Simulation summary

crystal  symmetry  case  theory  remark  electron affinity [eV]
vanadium trichloride  P-31m  sheet, 2 layers  r2SCAN  -  6.12
gadolinium ditelluride (100)  P4/nmm  4.4 Å film  HSE06  doubtful  5.16